{"formula": "ordered W0.5Mo0.5Se1.5Te0.5", "sg": "P3m1, No. 156", "case": "I_Se center (site 6 of 6), 16.7% I substitution", "xc": "LDA", "remark": "doubtful", "total spin magnetic moment of the cell [μ_B]": 0.000, "highest spin moment of any atom [μ_B]": 0.000}
{"formula": "boron thiophosphate (BPS4)", "sg": "I-4, No. 82", "case": "Ge_B center, 1-in-5 replacement", "xc": "GGA-PBEsol", "total spin magnetic moment of the cell [μ_B]": 1, "highest spin moment of any atom [μ_B]": 0.156}
{"formula": "InLuAsCl", "case": "v_Cl^0 center in a sheet, supercell of 36 atoms", "xc": "WC", "total spin magnetic moment of the cell [μ_B]": 1, "highest spin moment of any atom [μ_B]": 0.230}
{"formula": "Ti2HfSrBa2O9", "sg": "P3m1, No. 156", "case": "Sr_i^0 center, supercell of 30 atoms", "xc": "rSCAN", "remark": "doubtful", "total spin magnetic moment of the cell [μ_B]": 0.221, "highest spin moment of any atom [μ_B]": 0.382}
{"formula": "Al5GaN6", "sg": "P3m1, No. 156", "case": "v_Al^0 center (site 1 of 5), supercell of 48 atoms", "xc": "GGA-PBEsol", "remark": "doubtful: the moment doesn't fit the electron count, so bands are partly filled on this k-mesh", "total spin magnetic moment of the cell [μ_B]": 1.387, "highest spin moment of any atom [μ_B]": 0.311}
{"formula": "ordered Hf0.5Zr0.5GeO4", "sg": "I-4m2, No. 119", "case": "Sb_Ge center (site 1 of 2), 1-in-6 replacement", "xc": "GGA-PBE", "remark": "doubtful", "total spin magnetic moment of the cell [μ_B]": 0.111, "highest spin moment of any atom [μ_B]": 0.014}
{"formula": "ordered Cd0.5Hg0.25Zn0.25S", "sg": "P3m1, No. 156", "case": "Ag_Hg center, 1-in-4 replacement", "xc": "PBEsol+U", "remark": "doubtful: the moment doesn't fit the electron count, so bands are partly filled on this k-mesh", "total spin magnetic moment of the cell [μ_B]": 0.558, "highest spin moment of any atom [μ_B]": 0.091}
{"formula": "ordered Ga0.75Al0.25P0.75As0.25", "sg": "R3m, No. 160", "case": "v_P^0 center (site 3 of 3), supercell of 32 atoms", "xc": "GGA-PBEsol", "remark": "doubtful", "total spin magnetic moment of the cell [μ_B]": 0.096, "highest spin moment of any atom [μ_B]": 0.009}
{"formula": "ordered Sn0.5Ge0.5S1.5Se0.5", "sg": "P1, No. 1", "case": "Br_S center (site 1 of 3), 1-in-18 replacement", "xc": "GGA-PBEsol", "total spin magnetic moment of the cell [μ_B]": 1, "highest spin moment of any atom [μ_B]": 0.142}
{"formula": "CuSrBaO2Br", "sg": "R3m, No. 160", "case": "La_Ba center, 1-in-4 replacement", "xc": "GGA-PBE", "remark": "doubtful: the moment doesn't fit the electron count, so bands are partly filled on this k-mesh", "total spin magnetic moment of the cell [μ_B]": 0.842, "highest spin moment of any atom [μ_B]": 0.036}
{"formula": "ordered Ga0.5Al1.5O3", "sg": "R3, No. 146", "case": "v_Ga^0 center, supercell of 40 atoms", "xc": "r²SCAN", "total spin magnetic moment of the cell [μ_B]": 3, "highest spin moment of any atom [μ_B]": 0.502}
{"formula": "GeSi2", "sg": "P3m1, No. 156", "case": "Al_Si center (next to 4 Si), 1-in-16 replacement", "xc": "MS2", "remark": "doubtful", "total spin magnetic moment of the cell [μ_B]": 0.217, "highest spin moment of any atom [μ_B]": 0.012}
{"formula": "ordered Hf0.5Zr0.5SiO4", "sg": "I-4m2, No. 119", "case": "v_Si^0 center (site 2 of 2), supercell of 36 atoms", "xc": "r2SCAN+rVV10", "total spin magnetic moment of the cell [μ_B]": 3.999, "highest spin moment of any atom [μ_B]": 0.757}
{"formula": "SnGe3Si2N8", "sg": "Pm", "case": "Al substituting for Ge (site 1 of 3), 16.7% Al", "xc": "GGA-PBEsol", "remark": "doubtful: the moment doesn't fit the electron count, so bands are partly filled on this k-mesh", "total spin magnetic moment of the cell [μ_B]": 0.639, "highest spin moment of any atom [μ_B]": 0.095}
{"formula": "ordered WS1.5Se0.5", "sg": "P3m1, No. 156", "case": "As_Se center, 1-in-4 replacement", "xc": "LDA", "remark": "doubtful", "total spin magnetic moment of the cell [μ_B]": 0.306, "highest spin moment of any atom [μ_B]": 0.033}
{"formula": "rock-salt calcium telluride", "case": "v_Ca^0 center, supercell of 32 atoms", "xc": "revPBE+D3(BJ)", "remark": "doubtful", "total spin magnetic moment of the cell [μ_B]": 0.237, "highest spin moment of any atom [μ_B]": 0.030}